Within PBEsol ΔSCF on r²SCAN+rVV10 geometries, a surface Ta atom (bonded to H and 10 Ta; level with the adsorbate-free surface's top heavy atom; one of 2 alike) beside reacted MeOH (split into CH3O (on Ta) and H (on Ta)) on bare Ta(110) surface (adsorption density 0.81 nm⁻²) (remark: other products may be lower) is found to have a Ta 4f7/2 core-electron binding energy (CEBE) from EF on a scale anchored to one measured line of 22.01 eV and a Ta 4f7/2 core-level shift with respect to the substrate line of 0.44 eV.